Computed values

compound, space group, system, functional, remark, result
Hf3Ga2, P4/mbm, "+3% biaxial strain in the (001) plane, other dimensions held", PET-OMAD-S (machine-learned potential), -, strain energy E_s 26.89 meV per atom; mean in-plane stress σ_∥ (positive = tensile) 7.197 GPa
ε-tungsten hemicarbide, -, +2% biaxial (11-20) strain at constant perpendicular cell length, MACE-MPA-0 (machine-learned potential), -, strain energy E_s 25.43 meV per atom; mean in-plane stress σ_∥ (positive = tensile) 15.21 GPa
BaBiSe2F, P4/nmm, +0.5% uniaxial strain along [110], r²SCAN, -, strain energy E_s 0.142 meV per atom; σ_uniaxial (tensile > 0) 0.415 GPa
Hf5ZrC2P2, Amm2, -1.5% biaxial strain in the (100) plane, PET-OMat-S (machine-learned potential), -, strain energy E_s 7.075 meV per atom; mean in-plane stress σ_∥ (positive = tensile) -4.773 GPa
ruthenium tetraoxide, "C2/c, monoclinic", -1% (001) biaxial strain, BEEF-vdW, -, strain energy E_s 0.461 meV per atom; mean in-plane stress σ_∥ (positive = tensile) -0.220 GPa
coesite (silicon(IV) oxide), -, -1.6% (010) biaxial strain, PET-MAD-S 1.6 (machine-learned potential), -, strain energy E_s 4.269 meV per atom; mean in-plane stress σ_∥ (positive = tensile) -3.782 GPa
MnNi6Zn, "P-6m2, hexagonal", -3.6% strain applied along the [1-100] axis, MACE-MPA-0 (machine-learned potential), -, strain energy E_s 8.653 meV per atom; σ_uniaxial (tensile > 0) -6.672 GPa
InGa5AsSb5, "P3m1, trigonal", "+2.4% strain along [0001], no Poisson relaxation", r2SCAN-L, -, strain energy E_s 3.025 meV per atom; σ_uniaxial (tensile > 0) 2.365 GPa
CoAl2SO8, Cmmm, "+1.6% biaxial strain in the (001) plane, other dimensions held", PBEsol, doubtful: two programs disagree under PBEsol, strain energy E_s 5.751 meV per atom
CdSn5O6, -, "two-dimensional (2D) nanosheet, biaxial in-plane strain ε = +0.8%", SevenNet-0 (machine-learned potential), -, strain energy E_s 0.906 meV per atom; average in-plane stress (tensile positive) 0.461 N/m
Pt7Cu, Fm-3m, "+2% uniaxial strain along [111], other dimensions held", GFN1-xTB (tight binding), -, strain energy E_s 4.642 meV per atom; σ_uniaxial (tensile > 0) 3.426 GPa
O'3-sodium nickel dioxide, -, +1.5% biaxial (001) strain at constant perpendicular cell length, MACE-MPA-0 (machine-learned potential), -, strain energy E_s 4.888 meV per atom; mean in-plane stress σ_∥ (positive = tensile) 4.911 GPa